Calculated properties

Compound & Symmetry & Case & Functional & Remark & Work function [eV] & measured \\
\hline
AsSbSTe$_{2}$ & - & neutral Sb$_{\mathrm{Te}}$ (3-fold site) in a sheet, supercell of 35 atoms at an in-plane biaxial strain of +1.6% & PBE+D3 & doubtful & 5.71 & - \\
TaS2 & - & sheet & optB88-vdW & - & 5.30 & - \\
MnAlGe & - & (100) film, about 10 Å thick, with Cr for the outermost Mn & PBE+rVV10L & - & 4.52 & - \\
MnP-type NiGe (100) & - & film thickness 13.3 Å & DFT (PBE) & - & 4.42 & - \\
ThCr2Si2-type BaPd2As2 & I4/mmm & (100) surface, 8.9 Å film & vdW-DF-cx & - & 3.78 & - \\
WC-type NbN (11$\bar{2}$0) & P$\bar{6}$m2, hexagonal & film thickness 4.4 Å & DFT (PBEsol) & - & 3.89 & NbN (phase not stated): work function = 3.92 eV \\
Ta$_{2}$NbGe$_{6}$ (001) & C222, orthorhombic & film thickness 20.4 Å & DFT (PBE) & - & 4.37 & - \\
Pt$_{3}$Ni$_{4}$ (100) & C2/m, monoclinic & film thickness 16.0 Å & DFT (PBE) & - & 5.22 & - \\
Si$_{3}$Ge$_{2}$C$_{3}$ (110) & Fmm2, orthorhombic & film thickness 7.1 Å & DFT (PBE) & - & 4.75 & - \\
GaAl & Aem2 & (100) surface, 18.3 Å film & r2SCAN+D3(BJ) & - & 4.29 & - \\
CoNiAl$_{2}$ (110) & P4/mmm, tetragonal & film thickness 6.1 Å & DFT (LDA) & - & 4.91 & - \\
PtNi$_{2}$ (110) & I4/mmm, tetragonal & film thickness 3.7 Å & DFT (PBEsol) & - & 5.44 & - \\
CoNiSi$_{2}$ (010) & Pmc2$_{1}$, orthorhombic & film thickness 11.5 Å & DFT (PBE) & - & 4.20 & - \\
MoSi2-type FeAl2 & I4/mmm & (101) surface, 14.0 Å film & DFT (PBE) & doubtful & 4.13 & - \\
TiGeSi (001) & C2/c, monoclinic & film thickness 8.6 Å & DFT (PBEsol) & - & 3.92 & - \\
Re3Co & - & (10-10) film, about 9 Å thick & DFT (r2SCAN) & - & 4.72 & - \\